{"compound": "2H-WSSe", "system": "-1% biaxial strain in the (0001) plane", "method": "LDA", "orientationally averaged effective hole mass (harmonic average) [m0]": 0.625}
{"compound": "Zn5C2Te", "space_group": "P-62m", "method": "BLYP+D3", "calculated Eg^dir [eV]": 0.761}